When C5H12F5N2P (Cc) is calculated with r2SCAN+rVV10, the energy separation between the two highest valence bands is 0.00 eV.

We ran r2SCAN on rhombohedral Sc3ZnCa3S8 (R-3m) and found that its first-neighbor distance r(Zn–S) is 2.59 Å, its first-neighbor distance r(Sc–S) is 2.60 Å and its first-neighbor distance r(Ca–S) is 2.78 Å.